DFT results

Magnéli phase O7Ti4; HSEsol; spin contribution to the Ti magnetic moment: 0.63 Bohr magnetons